TiCoSi(100) surface (Pnma, #62), film 12.2 angstroms in thickness by LDA → density of states within about 0.2 eV of the Fermi energy 0.958 states/eV per atom
PtNiGe (Pmmn), (100) surface, 9.8 Å film by PBEsol → density of states within about 0.2 eV of the Fermi energy 0.551 states/eV per atom
rutile ruthenium(IV) oxide(100) surface, film 4.5 angstroms in thickness by PBEsol → density of states within about 0.2 eV of the Fermi energy 0.898 states/eV per atom
KFe2As2(101) surface (I4/mmm, #139), film 3.6 angstroms in thickness by r2SCAN → density of states within about 0.2 eV of the Fermi energy 0.519 states/eV per atom, near-E_F spin polarization -68.78 %
Au2InGa2(0001) surface (P6_3/mmc, #194), film 12.8 angstroms in thickness by LDA → density of states within about 0.2 eV of the Fermi energy 0.376 states/eV per atom
hcp gadolinium (P6_3/mmc, #194) by revPBE (remark: doubtful) → density of states within about 0.2 eV of the Fermi energy 0.885 states/eV per atom, near-E_F spin polarization -8.92 %
MgCuO2 (I4_1/amd, #141) by PBE → density of states within about 0.2 eV of the Fermi energy 0.526 states/eV per atom
CaPd2P2(100) surface (I4/mmm, #139), film 8.2 angstroms in thickness by PBEsol (remark: doubtful) → density of states within about 0.2 eV of the Fermi energy 0.369 states/eV per atom
Ni2GaAs(100) surface (Pmn2_1, #31), film 3.4 angstroms in thickness by PBE → density of states within about 0.2 eV of the Fermi energy 0.790 states/eV per atom
TiNbB2 (Amm2, #38) by PBE → density of states within about 0.2 eV of the Fermi energy 0.409 states/eV per atom, average electron speed at the Fermi level 4.317 10⁵ m/s
TiGePTe2 (R3m, #160), isolated sheet, number of layers: 2 by PBE+D3(BJ) → density of states within about 0.2 eV of the Fermi energy 0.447 states/eV per atom
hexagonal palladium silicide(10-10) surface, film 11.2 angstroms in thickness by r2SCAN → density of states within about 0.2 eV of the Fermi energy 0.243 states/eV per atom
MnSn2 (I4/mcm) by LDA → density of states within about 0.2 eV of the Fermi energy 0.614 states/eV per atom, near-E_F spin polarization -30.19 %, largest local magnetic moment (spin contribution) 1.992 Bohr magnetons; vs experimental value: ordered moment = 2.3 μB (tetragonal, for Mn, neutron diffraction)
PdAl2 (Fm-3m), (311) surface, 8.9 Å film by LDA → density of states within about 0.2 eV of the Fermi energy 0.487 states/eV per atom
Mg2ZnSi2(001) surface (P2/c, #13), film 13.3 angstroms in thickness by PBEsol → density of states within about 0.2 eV of the Fermi energy 0.206 states/eV per atom
Fe (iron) (Fm-3m, #225), (001) slab, film 13.6 angstroms in thickness by r2SCAN (remark: doubtful) → density of states within about 0.2 eV of the Fermi energy 1.804 states/eV per atom